[LDA] SnZnO2 in P4mm (remark: doubtful: it includes the strain energy of another functional's geometry): formation energy = -1.33 eV/atom
[MACE-MPA-0 (machine-learned potential)] rhombohedral TaNb3N4 in R-3m: formation energy = -0.93 eV/atom